Calculated properties

SiO2-on-silicon system with (110) substrate orientation, Si atom (bonded to 3 Si at 2.36 to 2.41 Å; 2.1 Å from the defect's centre; 3.2 Å into the Si from the interface) at a Si vacancy (charge -2; 4.8 Å into the Si from the interface) in a stack; PBEsol ΔSCF on HSE06 geometries (remark: atoms' shifts narrowly missed their lab check; one small model of the interface; the frozen core made Si's shifts 12% too large in test molecules); binding-energy shift of the Si 2p photoemission line from its mean position in the defect-free Si interior: -0.87 eV; initial-state Si 2p CLS vs. the mean line of the defect-free Si interior: -0.76 eV; Si 2p BE shift due to core-hole screening, relative to the mean line inside the Si in the absence of the defect: -0.11 eV